formula & system & functional & remark & Si–O bond length of the newly formed bond in the product [Å] \\
\hline
a-SiO2 (4.1 OH/nm²) & reaction OH* + phenol → OPh* + H2O, slab cell with a surface area of 1.45 nm² & r2SCAN+rVV10 & one patch of a glass that a learned potential made; the slab has a lower form & 1.63 \\